Calculated properties

ωB97X-D3(BJ) run on the gas-phase oxidative addition Ir(acac)(cod) + CH3CH2I → Ir(C2H5)(acac)(cod)I, acac: acetylacetonate, cod: 1,5-cyclooctadiene finished: Ir Hirshfeld charge (product) = 0.31 e